According to r2SCAN+rVV10, orthorhombic BaAg2ZrS4 (I222) has a volume per atom of 24.7 Å³ per atom. According to DFT-r2SCAN, hexagonal LaRhZn (P-62m) has a reflectance at a wavelength of 450 nm of 53 %, a reflectance at a wavelength of 550 nm of 58 %, a reflectance at a wavelength of 633 nm of 53 % and a reflectance at a wavelength of 650 nm of 54 %. According to DFT-r2SCAN, melilite-type La2Be2GeO7 has an average Bader charge of La of 2.20 e, an average Bader charge of Be of 1.76 e, an average Bader charge of Ge of 2.47 e and an average Bader charge of O of -1.48 e. At the DFT-r2SCAN level, rhombohedral NaHCl2 (R-3m) shows a mean Na Bader volume of 9.5 Å³, a mean H Bader volume of 2.8 Å³ and a mean Cl Bader volume of 36.1 Å³. According to r2SCAN+rVV10 shifted to the HSE06 gap, monoclinic CuHgPaTe3 (P2_1/m) has a 589 nm refractive index for polarization 8° off the c-axis of 3.55, a refractive index at 589 nm nearly normal to the bc plane of 3.65 and a nb(589 nm) of 3.83. According to DFT-r2SCAN, Zn3B7O13F boracite has a slope of Eg versus pressure of 44.7 meV/GPa, a calculated band-gap deformation potential dE_g/d ln V of -6.72 eV, a calculated logarithmic volume derivative of the minimum direct bandgap of -6.72 eV and an inverse volume compressibility of 151 GPa. At the DFT-r2SCAN level, orthorhombic V3C (Cmcm) shows a worst-axis ρ0λ of 13.7 ×10⁻¹⁶ Ω m². According to r2SCAN+rVV10, monoclinic Ag2Cl6F (C2/c) has an Ag 4d electron count per atom (filled states) of 9.4, an EF-referenced center of mass of the occupied Ag 4d partial DOS of -3.88 eV, a Cl 3p electron count per atom (filled states) of 5.2, an EF-referenced center of mass of the occupied Cl 3p partial DOS of -2.43 eV, a F 2p electron count per atom (filled states) of 5.6 and an EF-referenced center of mass of the occupied F 2p partial DOS of -3.82 eV.